When the complex formed by a vacancy on the Al sublattice and substitutional Cl on the O site in alpha-Al2O3 in R-3c, #167 (charge -1, spin 1/2, about C1 symmetry, nucleus: O with 3 Al at 1.88 to 1.95 Å, with the most spin) is calculated with PBEsol on HSE06 geometries, the ¹⁷O A_iso is -28.2 MHz, the ¹⁷O axial hyperfine parameter b with A∥ = a + 2b is -82.4 MHz, the C_Q(¹⁷O) is -7.24 MHz and the atomic spin population (Voronoi partitioning) is 0.530 electrons. When a surface Ti atom (bonded to H and 8 Si, and to C of the adsorbate; level with the adsorbate-free surface's top heavy atom) beside reacted Pt(MeCp)Me3 (split into C3H9Pt (on Si and Ti) and C6H7 (on Ti)) on clean C54-TiSi2(001) slab (adsorbed at a surface density of 0.64 × 10¹⁴ per cm²) is calculated with RPBE ΔSCF on r²SCAN+rVV10 geometries (remark: its lab check passed, but had no case like this; the thin slab distorts; the surface is metastable, as it has a lower form; other products may be lower), the Ti 2p3/2 chemical shift referenced to the substrate's own Ti 2p3/2 line is 0.68 eV. We ran PBE0-D3(BJ) on r²SCAN+rVV10 geometries on the reaction Al-O + H2O → Al-OH + H-O of one molecule with one Al-O bond in non-crystalline Al2SiO5 (single typical site: bond length 1.81 Å, Al under attack with 4 O neighbors, departing O with 3 Al neighbors and angles to the bond of 110° and 115°) (remark: barely checked against measurements; a learned potential made the glass; other bonds change too; probably about 0.2 eV too low, to judge by coupled cluster on molecules; the search is unsure in glasses with a metal; the attacked bond doesn't fully break) and found that its transition-state energy relative to the gas-phase molecule and pristine glass is 1.71 eV. When substitutional Co on the Hf site in monoclinic HfO2 (charge -1, spin 2, about C1 symmetry, nucleus: O with 1 Co at 2.02 Å and 2 Hf at 2.02 to 2.03 Å, 2.02 Å from the atom with the most spin) is calculated with PBEsol on HSE06 geometries, the ¹⁷O A_iso is -13.6 MHz, the ¹⁷O axial hyperfine parameter b with A∥ = a + 2b is -5.60 MHz, the C_Q(¹⁷O) is -1.89 MHz and the atomic spin population (Voronoi partitioning) is 0.164 electrons. When an excess oxygen atom in a-Al60Ti40 (in one cell, at the highest saddle of the easiest endless path, with nearby atoms Al 1.83, Ti 1.91, Ti 1.98, Al 2.00 Å away, without zero-point energy) is calculated with PBEsol on rescaled r²SCAN geometries (remark: not checked against measurements; for H in metallic glasses such barriers are mostly above the measured ones; a learned potential made the glass), the activation energy Q_p for permeation from gaseous triplet O2 on a per-atom basis is -2.96 eV and the E_a for diffusion is 2.07 eV. When an O atom (bonded to 4 Hf at 2.12 to 2.31 Å; 4.3 Å into the monoclinic HfO2(010) from the electrode's outer plane) in a stack of m-HfO2(010) between two Mo(110) contacts (5.6 extra O/nm²) is calculated with LAK ΔSCF on r²SCAN geometries (remark: atoms' shifts narrowly missed their lab check; one small model of the interface; the oxide's binding energies are probably too high), the O 1s binding energy relative to the Fermi level, calibrated to one measured line is 531.33 eV. We ran DLPNO-CCSD(T)/CBS//B3LYP-D4 plus ωB97M-V/SMD solvation with no outer waters on the conversion of [Ge(OH)4] to [Ge(C2H3O2)(OH)3(H2O)] by uptake of one C2H4O2 molecule in water (ligand, in any protonation state: acetate) (remark: not checked against measurements, and ωB97M-V/SMD's mean absolute error on binding constants is 8.1 log units) and found that its log_10 K (25 °C) is -7.1. When substitutional Au (Ni site) at the 1/2⟨110⟩ dislocation of edge character in Ni in Fm-3m, #225 (dislocation with b = 1/2⟨110⟩ lying along ⟨112⟩ in the (111) slip plane, defect–image distance 8.7 Å along the line) is calculated with RPBE, the Au nearest-neighbour distance in bulk is 2.59 Å, the Löwdin atomic charge on Au (bulk) is 0.28 e and the local magnetic moment of Au in the bulk host (Hirshfeld partitioning) is 0.02 Bohr magnetons. When the binding of F⁻ to [CoF2(H2O)4] in water to give [CoF3(H2O)2]⁻ and 2 H2O is calculated with ωB97M-V/SMD//B3LYP-D4 with no outer waters (remark: this method missed its lab check; the method's mean absolute error on like measurements is 8.1 log units), the log₁₀ K_bind (25 °C) is 10.2 and the standard molar Gibbs energy of reaction at 25 °C is -58.2 kJ/mol. When the gas-phase reaction Sn(NEt2)4 + H2S → Sn(NEt2)3(SH) + HNEt2 is calculated with r²SCAN-D4//PBE0-D3(BJ) (remark: not checked against measurements), the molar enthalpy of reaction, Δ_rH_m, at 298 K is -70.3 kJ/mol. We ran rev-vdW-DF2 on Sb adatom on a freestanding 1T-phase ZrSe2 monolayer (remark: a carrier spreads over the cell; its spin or shape changed in this method; such values missed their lab check) and found that its E(0/+1) - E_VBM is 0.28 eV, its E_CBM - E(0/+1) is 0.18 eV and its charge-state transition energy E(+1/0) on the absolute vacuum scale is -5.49 eV. We ran r²SCAN+rVV10 on one Mo atom coadsorbed with 0.25 monolayer of N on Cu(111) (remark: this method missed its lab check on metal adatoms; the added element's arrangement is assumed; one such structure, met by chance) and found that its E_ads relative to the isolated atom, incorporated or surface-restructured configuration is -8.591 eV. We ran DFT-r2SCAN on the polar Pca2₁ phase of Hf0.5Zr0.5O2 with 12.5 cat.% Sb and compensating vacancies on 3.12% of O sites (fully relaxed, single Hf14Zr14Sb4O62 SQS) (remark: not checked against measurements; uncertain, as one strain is very soft) and found that its polycrystalline bulk modulus in the Hill approximation is 145 GPa and its modulus of rigidity (Hill average) is 70 GPa. We ran LAK on r²SCAN geometries on an O atom (bonded to 2 In and 1 Ga; to 3 In and 1 Ga without the defect; 2.47 Å from the defect) at an O vacancy (charge +2; the missing O was bonded to 2 In and 1 Ga; nearest metals In at 2.1 Å, Ga at 2.4 Å, In at 2.8 Å, In at 3.1 Å and In at 3.5 Å) in amorphous In-Ga mixed oxide with a molar In-to-Ga ratio of 3:1 (remark: such values missed their lab check; a learned potential made the glass; includes a lasting rearrangement of the glass) and found that its ¹⁷O QCC (C_Q) is 5.07 MHz. When a freestanding 3.99-nm-thick (110)-oriented thin film of CoAl in Pm-3m, #221 (20-atomic-layer film with current flowing along [001] at 300 K) is calculated with r²SCAN on rescaled PBEsol geometries (remark: not checked against measurements), the ballistic Landauer conductance per width is 23.2 G₀/nm, the ballistic Landauer conductance per cross-sectional area G/A is 0.450 ×10¹⁵ S/m², the ballistic conductance per area normalized to the bulk value is 1.08 and the conductivity ratio σ/σ_bulk assuming equal, constant relaxation times is 0.854. We ran r²SCAN-D4//ωB97X-D3(BJ) on gaseous HfCpMe⁻ (doublet, anion of: (cyclopentadienyl)(methyl)hafnium) and found that its quartet–doublet electronic energy gap (E_Q − E_D) is 0.23 eV. When an O atom (bonded to 1 In, 1 Ga and 2 Zn; 3.10 Å from the defect) at an O vacancy holding one H (charge +1; as H on metal; the missing O was bonded to 3 In; nearest metals In at 1.9 Å, In at 2.1 Å, In at 2.1 Å, Zn at 3.2 Å and Zn at 3.4 Å) in a-InGaZnO4 (low density, 4.75 g/cc) is calculated with LAK on r²SCAN geometries (remark: such values missed their lab check; a learned potential made the glass), the ¹⁷O QCC (C_Q) is 3.53 MHz. When a C atom (in C2H5O; bonded to 2 H, O and C) of reacted Si(OEt)4 (split into C6H15O3Si (on W) and C2H5O (on W)) on pristine W(110) (adsorbed at a surface density of 0.88 × 10¹⁴ per cm²) is calculated with r²SCAN+rVV10 (remark: other products may be lower), the C–H bond length is 1.10 Å, the C–O bond length is 1.41 Å, the interatomic distance between bonded C atoms is 1.51 Å and the perpendicular height above the outermost heavy atom of the adsorbate-free substrate is 3.3 Å. When fluorine incorporated in place of oxygen in an amorphous In-Ga-O network (In-to-Ga ratio of 2 to 1) (Fermi level at the conduction band edge, reference states ½F2 and ½O2, oxygen site with original nearest neighbors Ga (1.90 Å) and In (2.14, 2.20, 2.43 Å)) is calculated with DFT-r2SCAN (remark: a learned potential made the glass; not checked against measurements; one site in one model; includes a lasting rearrangement of the glass), the defect formation energy E^f[X^q] for q = -1 is 2.32 eV. When the etch step (*Si)GeBr3 + HCl(g) → *SiH + GeBr3Cl(g) (HCl breaking the last Ge-Si back bond) on H-terminated Si(111) (one H per surface Si atom) (in-plane cell area of 1.15 nm²) is calculated with HSE06-D3(BJ)//r²SCAN+rVV10 with a ωB97M-V cluster correction (remark: not checked against measurements), the energy change on adsorption of the intact reactant (negative if bound) is -0.24 eV, the reaction energy from separated reactants to separated products is 0.37 eV, the energy of reaction from infinitely separated reactants to surface-bound products prior to desorption is 0.06 eV and the desorption energy E_des of the volatile product is 0.31 eV. We ran detailed balance with unit sticking on RPBE//rev-vdW-DF2 on MoO2I2 adsorbed on the Mo(110) surface (remark: the same calculation in rev-vdW-DF2 missed its lab check on binding energies) and found that its log10 k_des (s⁻¹) at 200 °C is -23.3, its log10 k_des (s⁻¹) at 300 °C is -16.0 and its log10 k_des (s⁻¹) at 400 °C is -10.9. We ran DFT-r2SCAN on H interstitial in amorphous In-Zn-O (In:Zn = 1:5) (site average, E_F at the conduction-band edge, referenced to ½H2) (remark: a learned potential made the glass; not checked against measurements) and found that its defect formation energy E^f[X^q] for q = +1 is -1.02 eV and its formation energy in charge state -1 (hydride configurations only for charge -1) is 1.28 eV. When the (0001) surface of Ru in P63/mmc (unreconstructed) is calculated with DFT-PBEsol (remark: not checked against measurements), the workfunction is 5.14 eV. Experiment gives Ru (hcp, P63/mmc) a work function of 5.4 eV (single crystal, (0001) face). When the model's 5 O atoms bonded to one Ga, one In and one Si in the amorphous SiO2 in a stack of a-SiO2 on a-InGaZnO4 is calculated with PBEsol on HSE06 geometries (remark: atoms' shifts narrowly missed their lab check; one small model of the interface; includes this model's interface dipole), the mean initial-state O 1s core-level shift (CLS), referenced to the average BE inside the a-InGaZnO4 is 0.10 eV, the minimum O 1s binding energy shift without final-state screening, measured from the average line inside the amorphous InGaZnO4 is -0.30 eV and the max. initial-state O 1s BE shift (vs. mean BE inside the a-InGaZnO4) is 0.56 eV. We ran r²SCAN ΔSCF on r²SCAN+rVV10 geometries on an Al atom (in CH3AlCl; bonded to C and Cl, and to 3 N of the surface) of the adsorbed product of the step N-H* + AlMe2Cl → N-AlMeCl* + CH4 on β-Si3N4(0001) with 6.0 NH2 and 6.0 NH per nm² (coverage 0.67 per nm²) (remark: not checked against measurements; the product may have lower forms) and found that its Al 2p3/2 CLS (reference: Al bonded to 2 C and Cl in AlMe2Cl gas) is -2.88 eV, its initial-state part of the Al 2p3/2 shift (relative to Al bonded to 2 C and Cl in gaseous AlMe2Cl) is -1.35 eV and its final-state (screening) part of the Al 2p3/2 shift (relative to Al bonded to 2 C and Cl in gaseous AlMe2Cl) is -1.53 eV. When a Ga atom (bonded to 4 O; 3.28 Å from the defect) at an O vacancy (charge 0; the missing O was bonded to 1 In and 2 Ga; nearest metals In at 1.1 Å, Ga at 1.5 Å, Ga at 3.2 Å, Ga at 3.3 Å and Ga at 3.4 Å) in amorphous In-Ga-Zn oxide (In:Ga:Zn = 1:4:1) is calculated with DFT-r2SCAN (remark: such values missed their lab check; a learned potential made the glass; includes a lasting rearrangement of the glass), the ⁷¹Ga quadrupolar coupling constant C_Q is -15.4 MHz and the EFG asymmetry parameter η is 0.79. When gaseous SeO2(OH) (name: hydroxodioxoselenium) is calculated with ωB97X-D3(BJ), the minimum center–ligand bond length r(Se–O) is 1.611 Å, the longest centre–ligand distance r_max(Se–O) is 1.762 Å, the smallest ∠(O–Se–O) is 105 degrees and the maximum O–Se–O valence angle is 120 degrees. We ran DFT-r2SCAN on self-trapped holes (a peroxide at charge +2) in amorphous In-Ga-Zn oxide (In:Ga:Zn = 1:1:2) (on atoms within a few Å of an O site at the top of the valence band, originally bonded to Zn at 1.83 Å, Zn at 1.91 Å, Zn at 1.92 Å) (remark: a learned potential made the glass; not checked against measurements, and a related check on crystals missed; a single hole may be bound too weakly; one site in one model; the holes would rather be in the valence band) and found that its E_CBM - E(+1/+2) is 1.85 eV, its E_CBM - E(0/+1) is 1.49 eV, its E(+1/+2) - E_VBM is -0.49 eV and its E(0/+1) - E_VBM is -0.13 eV. We ran r²SCAN+rVV10//rev-vdW-DF2 on the reaction Al(dmap)I* → Al(dmap)* + I* on Al/Ni-terminated NiAl(110) (dmap: 1-dimethylamino-2-propoxide) (remark: the same calculation in rev-vdW-DF2 missed its lab check) and found that its intrinsic activation energy of the surface step, from the adsorbed reactant is 0.35 eV. When a Ga atom (bonded to 4 O at 1.85 to 1.88 Å) in amorphous In-Ga oxide (In:Ga = 1:1) (defect-free, quenched sample 3) is calculated with LAK on r²SCAN geometries (remark: such values missed their lab check; a learned potential made the glass), the ⁷¹Ga quadrupolar coupling constant C_Q is 11.3 MHz. When F sitting interstitially at the (211) twin boundary in MoSi2 (C11b structure) (1 solute atom per 0.85 nm²) is calculated with DFT-r2SCAN (remark: not checked against measurements), the change in Griffith work of interfacial separation per solute atom (Rice-Wang, negative if embrittling), solute at the energetically preferred site on either fracture surface is -3.64 eV, the change in work of separation per area, solute in the most favourable surface site on either side of the fracture is -0.68 J m-2 and the segregation energy at the free surface for the solute in its preferred site on either fracture surface, zero at an interstitial site in bulk MoSi2 (negative = segregates) is -6.71 eV. We ran DFT-r2SCAN on an In atom (bonded to 5 O and 1 H; to 5 O without the defect; 2.31 Å from the defect) at an O vacancy holding one H (charge +1; as H on metal; the missing O was bonded to 3 In and 1 Zn; nearest metals Zn at 1.6 Å, In at 2.1 Å, In at 2.6 Å, Zn at 3.0 Å and In at 3.0 Å) in amorphous indium gallium zinc oxide with an atomic ratio of In:Ga:Zn = 5:1:3 (remark: not checked against measurements; a learned potential made the glass; without the cell's charged background, about 0.2 eV higher per unit of positive charge; with the core hole its sign may differ) and found that its initial-state In 1s binding energy relative to the average for indium in the defect-free film is -0.02 eV and its initial-state contribution to the In 1s binding energy shift, referenced to the same atom with no defect present is 0.01 eV.